Formula & Method & Remark & Migration barrier of the interstitial N (along [1-10]) [eV] & Migration barrier of the interstitial N (along [11-3]) [eV] \\
\hline
N diffusion along the Σ11 (332)[1-10] symmetric tilt grain boundary in bcc Mo & PBEsol & the same calculation in r2SCAN missed its lab check & 2.16 & 1.49 \\